Calculated properties

| Crystal | Case | Functional | Remark | Mean ICOHP in the starting surface of the oxygen–zirconium back bonds that remain intact, surface O subsequently bonded to 1 added H [eV] | ⟨ICOHP⟩ of intact O–Zr backbonds, after modification, surface O with 1 added H [eV] |
|---|---|---|---|---|---|
| fluorinated monoclinic ZrO2(-111) (restructured, F-bearing) after a surface uptake of 1.5 HF nm⁻² | surface unit cell of 1.33 nm² | r2SCAN+rVV10 | from a provisional projection | -4.63 | -3.05 |